Simulation summary

1. Zr₅Si₂Sb₂ [Cmce, no. 64]: r2SCAN meta-GGA ΔH_f -0.93 eV atom⁻¹
2. intermetallic CaYMg₂Au₄ [R3̄m, no. 166]: r2SCAN meta-GGA electric field gradient (EFG) V_zz at calcium nuclei 0.21 ×10²¹ V/m², η_Q(Ca) 0.00, magnitude of C_Q(Ca) 0.208 MHz, position of the highest-frequency peak in the calcium NQR spectrum 0.044 MHz, electric field gradient (EFG) V_zz at yttrium nuclei 0.50 ×10²¹ V/m², η_Q(Y) 0.00
3. skutterudite RhSb₃, Mössbauer hyperfine parameters of 121Sb: r2SCAN meta-GGA Sb isomer shift δ (vs. InSb) -0.50 mm/s, Sb Mössbauer quadrupole coupling constant e²qQ 7.24 mm/s, electric field gradient (EFG) V_zz at antimony nuclei -16.5 ×10²¹ V/m², η_Q(Sb) 0.67
4. 2H-AuAlO2 [P63/mmc]: r2SCAN meta-GGA elastic tensor component C11 327 GPa, elastic tensor component C12 104 GPa, elastic tensor component C13 102 GPa, elastic tensor component C33 512 GPa, elastic tensor component C44 34.9 GPa
5. intermetallic HfZr₂ [Cmcm, no. 63]: r2SCAN meta-GGA Bader partial charge averaged over Hf sites -0.59 e, Bader partial charge averaged over Zr sites 0.29 e
6. silver cobalt scandium fluoride (Ag₂CoScF₇) [Imma, no. 74]: r2SCAN+U shifted to the HSE06 gap long-wavelength index of refraction 1.60, ε_inf 2.58, RI at 589 nm 1.62, birefringence in the long-wavelength limit 0.014, birefringence at a wavelength of 589 nm 0.014, V-number 47
7. C10H26O6P2Sn [P-1]: r2SCAN+rVV10 elastic tensor component C24 1.0 GPa, elastic tensor component C25 1.4 GPa, elastic tensor component C26 3.2 GPa, elastic tensor component C34 -5.9 GPa, elastic tensor component C35 -2.4 GPa, elastic tensor component C36 -0.4 GPa
8. MgSO₄·H₂O [C2/c, no. 15]: r2SCAN meta-GGA avg. Bader vol. (Mg) 4.7 Å³, avg. Bader vol. (H) 1.6 Å³, avg. Bader vol. (S) 3.4 Å³, avg. Bader vol. (O) 15.5 Å³
9. Sn₂AsTe [R3̄m, no. 166]: r2SCAN+rVV10 perceptual lightness L* 88, CIE 1976 a* coordinate 4, colour coordinate b* -1, CIE 1976 a,b chroma 4
10. intermetallic Y₄Ru₃Ga [P4/mmm, no. 123]: r2SCAN meta-GGA distance between the nearest yttrium and ruthenium atoms 2.94 Å, distance between the nearest yttrium and gallium atoms 3.01 Å
11. NASICON-type RbSn₂(PO₄)₃: r2SCAN meta-GGA computed direct band gap with SOC 4.54 eV
12. AgBi(SO₄)₂ [R3̄, no. 148]: r2SCAN meta-GGA ΔH_f -1.30 eV atom⁻¹